rev-vdW-DF2 gives Ge2SSe in Pmn21 (under +2.4% of biaxial strain in the (010) plane (on the ordered crystal's own axes)) a lattice constant a of 3.878 angstrom, a lattice parameter b of 10.69 angstrom and a lattice parameter c of 4.459 angstrom.